{"compound": "Co3IrTe8", "space_group": "No. 12", "system": "nanosheet, 1-layer", "method": "SevenNet-l3i5 (machine-learned potential)", "remark": "doubtful: it includes the strain energy of another functional's geometry", "ΔH_f [eV/atom]": -0.16}
{"compound": "ordered Sn0.5Si0.5O2", "space_group": "No. 173", "method": "SevenNet-0 (machine-learned potential)", "ΔH_f [eV/atom]": -2.08}